Within PET-OMat-S (machine-learned potential), Ge3Si (P3m1) is found to have an average volume per atom of 22.9 Å³/atom.